Computed values

| formula | case | functional | remark | rhodium 3d5/2 electron binding energy below the Fermi level after calibration against a single experimental peak [eV] | XPS chemical shift of Rh 3d5/2 from the substrate component [eV] |
|---|---|---|---|---|---|
| bare Rh(111) | surface Rh atom (bonded to 9 Rh, and to O of the adsorbate; 0.1 Å above the adsorbate-free surface's top heavy atom; one of 2 alike) beside intact adsorbed hexafluoroacetylacetone (enol), coverage 1.01 per nm² | RPBE ΔSCF on r2SCAN+rVV10 geometries | its lab check passed, but had no case like this | 306.82 | -0.40 |